Computed values

AlCoFe (P3m1, no. 156), neutral aluminum-on-cobalt antisite (Al_{Co}) (14-fold site), 36 atoms per supercell
functional: AM05
DOS near E_F (about ±0.4 eV): 0.754 states/eV per atom
spin polarization near E_F: -2.04 %
total spin moment m_s of the cell: 25.68 Bohr magnetons
maximum local spin moment: 2.573 Bohr magnetons

ScY₂Mg (P4mm, no. 99), neutral magnesium self-interstitial (Mgᵢ), 32 atoms per supercell
functional: DFT (LDA)
DOS near E_F (about ±0.4 eV): 1.371 states/eV per atom